crystal, symmetry, system, theory, remark, result, experiment
Mo2S3Te, Pm, -, r²SCAN+D3(BJ), -, lowest optical phonon at the zone centre (negative if imaginary) 124.6 cm⁻¹, -
Ca2MgPAs, Cmc2_1, -, PBEsol, -, transverse speed of sound in a polycrystal 3.307 km/s; elastic Debye temperature 378.6 K, -
chalcostibite CuSbS2, Pnma, at 2 GPa, sX-LDA, -, calculated band gap 1.55 eV, CuSbS2 (Pnma) at ambient pressure: band gap = 1.5 eV
HfZrIn, P4/nmm, -3.6% biaxial strain in the (110) plane, r2SCAN, -, lowest optical phonon at the zone centre (negative if imaginary) 74.63 cm⁻¹, -
ordered In0.25Ga0.75P, Pm, at 6 GPa, HSE06, -, volume 20.3 Å³ per atom, -
YLuO3, Pnma, "+4.5% biaxial strain in the (001) plane, other dimensions held", PBEsol, -, "energy relative to the unstrained cell 56.42 meV/atom; mean in-plane stress, positive in tension 13.60 GPa", -
BaSrMgMoO6, F-43m, at 15 GPa, r2SCAN, -, static permittivity 19.2, -
LiMgLaPd2, I-4m2, -, OFR2, -, density of states within about 0.2 eV of the Fermi level 0.480 states/eV per atom, -
YScCdAg, F-43m, -, rSCAN, -, volume 22.9 Å³ per atom, -
monoclinic AlNbO4, -, +3% uniaxial strain along [010], r²SCAN+D3(BJ), -, calculated band gap 3.94 eV, -
YGaCO, R-3m, on the lattice of YAlCO, SOGGA, -, calculated smallest direct gap 1.645 eV, -
SnO2, Fddd, -, PBEsol, -, highest zone-centre vibration of the computed cell 724.8 cm⁻¹, -
sanmartinite (ZnWO4), -, -, GW (G0W0 from HSE06), -, calculated smallest direct gap 4.946 eV, -
MgZnSe2, P3m1, at 4.5 GPa, LAK, -, volume 23.5 Å³ per atom, -
Be2Zn3Se5, R3m, -, HSE06, -, lattice constant a 3.875 Å; lattice constant c 47.76 Å; density 4.885 g/cm³; mean distance to the nearest neighbour 2.333 Å, -
Al5P2As2Bi, R3m, "-1.5% biaxial strain in the (0001) plane, other dimensions held", PET-OMAD-S (machine-learned potential), -, lowest optical phonon at the zone centre (negative if imaginary) 34.52 cm⁻¹, -
AlNH2, P3m1, -, LDA, -, volume 9.3 Å³ per atom, -
YLuInF7, Amm2, -, SevenNet-0 (machine-learned potential), -, lowest optical phonon at the zone centre (negative if imaginary) -44.66 cm⁻¹, -
SrPdAuSi2, I-4m2, -, PBEsol, -, energy of formation -0.67 eV per atom, -
MgRuO4Cl, C2/m, -, SevenNet-l3i5 (machine-learned potential), -, energy of formation -1.19 eV per atom, -
LaCu2InO4, P-3m1, -, SevenNet-0 (machine-learned potential), -, elastic constant C44 9.03 GPa; Poisson's ratio (Hill average) 0.407; longitudinal speed of sound in a polycrystal 4.739 km/s; transverse speed of sound in a polycrystal 1.875 km/s; elastic Debye temperature 248.7 K, -
CuTlO2, R-3m, -, HSE06, doubtful, calculated band gap 0.31 eV, -
MoZr2N, Immm, -, PET-MAD-S 1.6 (machine-learned potential), -, lowest optical phonon at the zone centre (negative if imaginary) 139.2 cm⁻¹, -
Ti3Mo3PtAl, R3, -, r2SCAN, -, resistivity from phonons at 300 K (in the basal plane) 142.1 μΩ cm; resistivity from phonons at 300 K (along c) 117.8 μΩ cm; electron-phonon coupling constant λ 0.635; electrons' mean free path at 300 K 1.795 nm, -
CaYIr2Ga, Imm2, +1.5% shear strain between [001] and [100], PET-MAD-S 1.6 (machine-learned potential), -, lowest optical phonon at the zone centre (negative if imaginary) 84.72 cm⁻¹, -
CaAlGaSe4, Ama2, -, PBEsol, doubtful, hole mass (harmonic mean over directions) 0.578 m_e, -
CaBi2HfO6, R3, -3.6% biaxial strain in the (0001) plane, QSGW, -, calculated smallest direct gap 5.185 eV, -
GeTeH2, Cm, -, DD-RSH-CAM, -, calculated band gap 2.57 eV, -
rutile IrO2, -, -, optB86b-vdW, -, density of states within about 0.4 eV of the Fermi level 0.475 states/eV per atom, -
K2SnTaO6, Fm-3m, -, SevenNet-l3i5 (machine-learned potential), without LO-TO splitting, top optical phonon 841 cm⁻¹, -
Au2CuPSe4, I-4, -, MACE-MPA-0 (machine-learned potential), -, highest zone-centre vibration of the computed cell 265.5 cm⁻¹, -
Y2NiN2, I4/mmm, -, AM05, -, density of states within about 0.2 eV of the Fermi level 0.252 states/eV per atom, -